Simulation summary

InGaZnO4 quenched into the amorphous state at 270 K ps⁻¹, O atom (bonded to 1 In and 2 Ga; 3.24 Å from the defect) at interstitial H (charge -1; as a hydroxyl; nearest metals Ga at 2.3 Å, Ga at 2.8 Å, In at 3.3 Å, In at 3.3 Å and In at 3.6 Å)
functional: r²SCAN
remark: not checked against measurements; a learned potential made the glass; metals trap two of the electrons, and in HSE06 such forms are almost never as stable as charge +1; without the cell's charged background, about 0.2 eV higher per unit of positive charge; with the core hole its sign may differ
initial-state O 1s binding energy relative to the average for oxygen in the defect-free film: 0.75 eV
initial-state O 1s core-level binding energy shift relative to the same atom in the defect-free structure: -0.08 eV